Computed values

| crystal | space group | case | theory | density of states within about 0.2 eV of the Fermi level [states/eV per atom] |
|---|---|---|---|---|
| ScAg8 | I4/mmm | - | HSEsol | 0.352 |
| TaWMo | I4mm | (100) surface plane, 12.7 Å thick film | MS-PBEl | 0.783 |